Computed values

According to DFT (r2SCAN), Dy(HCO2)3 (space group R3m) has a highest mode slope of 4.6 cm-1/GPa, a highest mode Gruneisen parameter of 0.14, a least Gruneisen parameter of modes from 50 cm-1 of -1.9 and a bulk modulus of 94 GPa.

At the r2SCAN+SOC level, n-type carriers in HgZn2Se3 (space group Cc) shows a highest power factor over relaxation time (300 K) of 1.1 ×10¹⁰ W/(m K² s), a highest power factor over relaxation time (600 K) of 3.0 ×10¹⁰ W/(m K² s) and a highest power factor over relaxation time (900 K) of 5.5 ×10¹⁰ W/(m K² s).

According to r2SCAN+SOC, electrons in PtIn8O8 (space group Fm-3m) has a Seebeck coefficient at 600 K (doping 1e+18 per cm³) of -330 μV/K, a Seebeck coefficient at 600 K (doping 1e+19 per cm³) of -152 μV/K and a Seebeck coefficient at 600 K (doping 1e+20 per cm³) of -48 μV/K.

According to r2SCAN+SOC, n-type carriers in Sr6Y2Ga4O15 (space group C2) has a highest power factor over relaxation time (300 K) of 2.7 ×10¹⁰ W/(m K² s), a highest power factor over relaxation time (600 K) of 7.3 ×10¹⁰ W/(m K² s) and a highest power factor over relaxation time (900 K) of 13 ×10¹⁰ W/(m K² s).

At the HSE06+SOC level, free holes in ordered In0.125Ga0.875Sb (space group F-43m) shows a Seebeck coefficient at 600 K (doping 1e+18 per cm³) of 459 μV/K, a Seebeck coefficient at 600 K (doping 1e+19 per cm³) of 292 μV/K and a Seebeck coefficient at 600 K (doping 1e+20 per cm³) of 126 μV/K.

At the DFT (r2SCAN) level, ZnGaON (space group Pmc21) shows an elastic constant (C44) of 47.8 GPa, an elastic constant (C55) of 60.2 GPa and an elastic constant (C66) of 67.1 GPa.

According to HSE06+SOC, ZrNiSi (space group Pnma) has a undoped Seebeck coefficient (300 K) of -25 μV/K, a undoped Seebeck coefficient (600 K) of -35 μV/K and a undoped Seebeck coefficient (900 K) of -40 μV/K.

According to DFT (r2SCAN), Cs2CaF4 (space group I4/mmm) has a highest phonon frequency of 446 cm-1, a highest longitudinal phonon frequency at gamma of 443 cm-1, a mean phonon frequency of 167 cm-1, a Debye temperature of the mean phonon frequency of 321 K, a widest phonon gap of 0 cm-1 and a zero point energy of 31.1 meV/atom.

According to r2SCAN+U, BaNiMo2O8 (space group R-3) (at 300 K) has a frequency below which heat is carried (50%) of 47 cm-1 and a frequency below which heat is carried (90%) of 253 cm-1.

According to r2SCAN+rVV10, Ba8SrSb6 (space group R-3) (at 600 K) has a median free path (heat carriers) of 15 nm, a median speed (heat carriers) of 1.7 km/s and a median lifetime (heat carriers) of 8.4 ps.

At the DFT (r2SCAN) level, Ruddlesden-Popper Ca4Ti3O10 (at 300 K) shows a cubic forces at classical thermal displacements percent of harmonic of 14, a four phonon percent of heat carrying phonons scattering of 15 and a tunnelling percent of conductivity of 53.

According to DFT (r2SCAN), BaAl4O7 (space group C2/c) (at 300 K) has a frequency below which heat is carried in 100 nm grains (50%) of 140 cm-1 and a frequency below which heat is carried in 100 nm grains (90%) of 410 cm-1.

According to r2SCAN+SOC, electrons in FeB-type HfSi (space group Pnma) (remark: The undoped crystal's own electrons and holes change the coefficient by 10 μV/K or more up to 10²¹ per cm³ at 300 K, up to 10²¹ at 600 K and up to 10²¹ at 900 K, and the second set's often at heavier doping and lower temperature too. Those values hang on the overlap, and on giving electrons and holes the same relaxation time. HSE06 gives these bands no gap) has a Seebeck coefficient at 600 K (doping 1e+18 per cm³) of -27 μV/K, a Seebeck coefficient at 600 K (doping 1e+19 per cm³) of -28 μV/K, a Seebeck coefficient at 600 K (doping 1e+20 per cm³) of -29 μV/K and a Seebeck coefficient at 600 K (doping 1e+21 per cm³) of -37 μV/K.

At the DFT (r2SCAN) level, CuTiO3 (space group P-1) (at 300 K) shows a cubic forces at classical thermal displacements percent of harmonic of 16, a four phonon percent of heat carrying phonons scattering of 10 and a tunnelling percent of conductivity of 6.

According to r2SCAN and HSE06, GdMoO4Cl (space group C2/m) has a highest polar longitudinal frequency of 1000 cm-1.

At the DFT (r2SCAN) level, bridgmanite (MgSiO3) (space group Pnma) (at 300 K) shows a frequency below which heat is carried in 100 nm grains (50%) of 166 cm-1 and a frequency below which heat is carried in 100 nm grains (90%) of 460 cm-1.

According to HSE06+SOC, n-type carriers in BaCaZr2O6 (space group Imm2) has a highest power factor over relaxation time (with a coefficient of at least 100 microvolt per K, 300 K) of 11 ×10¹⁰ W/(m K² s).

At the r2SCAN+U level, Mo2O3 (space group R-3c) (at 300 K) shows a frequency below which heat is carried (50%) of 72 cm-1 and a frequency below which heat is carried (90%) of 175 cm-1.

According to r2SCAN+rVV10, Rb2AgSb (space group Cmcm) (at 300 K) has a lattice thermal conductivity (a) of 0.92 W/(m K), a lattice thermal conductivity (b) of 0.64 W/(m K) and a lattice thermal conductivity (c) of 0.79 W/(m K).

At the DFT (r2SCAN) level, SrB2C2 (space group I4/mcm) (at 600 K) shows a lattice thermal conductivity (a) of 25 W/(m K), a lattice thermal conductivity (b) of 25 W/(m K) and a lattice thermal conductivity (c) of 6.5 W/(m K).

According to DFT (r2SCAN), cubic Laves phase SrPd2 (space group Fd-3m) has a resistivity at 300 K of 19.0 μΩ cm.

According to r2SCAN+SOC, n-type carriers in Sc2O2S (space group P-3m1) has a Seebeck coefficient at 900 K (doping 1e+18 per cm³) of -675 μV/K, a Seebeck coefficient at 900 K (doping 1e+19 per cm³) of -477 μV/K, a Seebeck coefficient at 900 K (doping 1e+20 per cm³) of -282 μV/K and a Seebeck coefficient at 900 K (doping 1e+21 per cm³) of -112 μV/K.

At the DFT (r2SCAN) level, Ca6Sn2NF (space group Fm-3m) (at 600 K) shows a cubic forces at classical thermal displacements percent of harmonic of 22, a four phonon percent of heat carrying phonons scattering of 23 and a tunnelling percent of conductivity of 18.

At the r2SCAN+SOC level, electrons in Sr2O(CN2) (space group R-3m) shows a highest power factor over relaxation time (300 K) of 16 ×10¹⁰ W/(m K² s), a highest power factor over relaxation time (600 K) of 46 ×10¹⁰ W/(m K² s) and a highest power factor over relaxation time (900 K) of 77 ×10¹⁰ W/(m K² s).

At the r2SCAN+rVV10 level, Mg4TeSe2S (space group P-4m2) shows a highest mode slope of 6.0 cm-1/GPa, a highest mode Gruneisen parameter of 0.85, a least Gruneisen parameter of modes from 50 cm-1 of -1.9 and a bulk modulus of 49 GPa.

At the hybrid DFT (HSE06) level, BiVO4 (space group C2) shows an electronic permittivity of 4.31, a refractive index of 2.07, a birefringence of 0.269, a reflectance below the gap of 0.122 and an electronic polarisability of 11.6 Å³ per formula unit. Experimentally, BiVO4 (phase not stated) has a refractive index of 2.45 (at 670 nm, mean index).

At the r2SCAN+U level, ScZrV2O6 (space group P1) shows a rms displacement along one axis at 0 K (Sc) of 0.040 Å, a rms displacement along one axis at 0 K (Zr) of 0.033 Å, a rms displacement along one axis at 0 K (V) of 0.038 Å and a rms displacement along one axis at 0 K (O) of 0.053 Å.

According to r2SCAN+SOC, Cu3AuS2 (space group P1) (remark: The undoped crystal's own electrons and holes change the coefficient by 10 μV/K or more up to 10¹⁸ per cm³ at 600 K and up to 10¹⁹ at 900 K, and the second set's often at heavier doping and lower temperature too. Those values, of which some even have their sign reversed, hang on the gap, and on giving electrons and holes the same relaxation time. r2SCAN usually makes a gap too narrow. HSE06 gives these bands a gap of 1.12 eV) has a undoped Seebeck coefficient (best conducting, 300 K) of 152 μV/K, a undoped Seebeck coefficient (best conducting, 600 K) of 37 μV/K, a undoped Seebeck coefficient (best conducting, 900 K) of -55 μV/K, a undoped Seebeck coefficient (second, 300 K) of -638 μV/K, a undoped Seebeck coefficient (second, 600 K) of -391 μV/K and a undoped Seebeck coefficient (second, 900 K) of -278 μV/K.

At the DFT (r2SCAN) level, Zn3Se2S (space group Cc) shows a strongest infrared line of 207 cm-1, a strongest infrared line's intensity of 207 km/mol, a total infrared intensity of 1285 km/mol and a highest polar longitudinal frequency of 323 cm-1.

According to DFT (r2SCAN), Nd3CuSnS7 (space group P63) has a refractive indices for light polarised (across c) of 2.669 and a refractive indices for light polarised (along c) of 2.614.

At the DFT (r2SCAN) level, Bi2ZnO4 (space group C2/m) shows a volume of 15.1 Å³/atom.

At the r2SCAN+SOC level, electrons in Cu3PSe4 (space group Pmn21) (remark: The undoped crystal's own electrons and holes change the coefficient by 10 μV/K or more up to 10¹⁸ per cm³ at 600 K and up to 10¹⁹ at 900 K, and the second set's often at heavier doping and lower temperature too. Those values hang on the gap, and on giving electrons and holes the same relaxation time. r2SCAN usually makes a gap too narrow. HSE06 gives these bands a gap of 1.02 eV) shows a highest power factor over relaxation time (300 K) of 8.9 ×10¹⁰ W/(m K² s), a highest power factor over relaxation time (600 K) of 26 ×10¹⁰ W/(m K² s) and a highest power factor over relaxation time (900 K) of 39 ×10¹⁰ W/(m K² s).